Simulation summary

r²SCAN+rVV10 predicts that monoclinic Mn2GeI6 (C2/m) has an electron effective mass m* of 1.17 m₀.

PET-MAD-S 1.6 (machine-learned potential) predicts that monoclinic NaHgTe (C2/m) (remark: doubtful: it relaxed to a cell whose proportions differ from the given one's by over 8%) has a lowest optical phonon frequency at Γ (imaginary shown as negative) of 34.35 cm-1.

DFT (PBEsol) gives orthorhombic In4NSb3 (I222) (pressure: 8 GPa) (remark: doubtful: the k-mesh, or the interpolation on it, may be too coarse) a mean density of states in a window of roughly ±0.2 eV centred on EF of 0.457 states/eV per atom.

r2SCAN meta-GGA predicts that orthorhombic Zn2SnGeAs4 (Ama2) has a calculated density of 5.366 g/cc, a mean NN distance of 2.453 Å, a unit-cell parameter a of 8.173 Å, a b of 8.150 Å and a c-axis length of 11.55 Å.

optB86b-vdW predicts that Sn4Ge7C5 (Pm) (remark: doubtful: it includes the strain energy of another functional's geometry) has an E_f of 0.53 eV/atom.

PBEsol+SOC gives Na2LiTiCl6 (P-3m1) a total magnetic moment per atom of 0.10 μB per atom.

BEEF-vdW predicts that Ba2WAgO6 (C2/m) (remark: doubtful: it includes the strain energy of another functional's geometry) has an E_f of -2.20 eV/atom.

HSE06+D3 predicts that triclinic C4H5IN2O (P-1) ((010) in-plane biaxial strain of -3%) has a calculated minimum direct band gap of 4.934 eV, a total energy per atom referenced to zero strain of 2.308 meV per atom and an average in-plane stress (tensile positive) of -0.890 GPa.

HSE06 hybrid DFT gives A15 V3Pd ([001], [110] shear strain component = +2.25%) a calculated band-gap energy of 0.00 eV. As measured, unstrained V3Pd (A15, Pm-3n) has a band gap of 0 eV (a metal, no gap).

OFR2 predicts that cubic Pd7Sn (Fm-3m) has an E_f of -0.26 eV/atom.

DFT-LDA predicts that hexagonal ReMoP2 (P63/mmc) has a volume of 13.9 A^3/atom.

r2SCAN meta-GGA gives cubic HfCo5 (F-43m) a unit-cell parameter a of 6.691 Å, a calculated density of 10.49 g/cc and a mean NN distance of 2.500 Å.